Simulation summary

With HSE06 hybrid DFT, we obtain for the Hf–Ti complex (Hf_{Al}–Ti_{Al}) in w-AlN (charge -1, spin 3/2, about C1 symmetry, nucleus: N with 2 Al at 1.80 to 1.82 Å, 1 Hf at 2.02 Å and 1 Ti at 2.07 Å, 2.07 Å from the atom with the most spin) (remark: the ground state is unsure) a nitrogen-14 hyperfine interaction tensor eigenvalue closest to zero of -0.43 MHz, an intermediate-magnitude principal value of the ¹⁴N hyperfine tensor of -0.70 MHz, a ¹⁴N HFC tensor principal value of greatest magnitude of -2.89 MHz and a core-polarization contribution to the ¹⁴N isotropic hyperfine coupling constant of -0.64 MHz.